First-principles data

1. Hf6ON [R-3]: r²SCAN E(first peak) − E(first inflection) 3.8 eV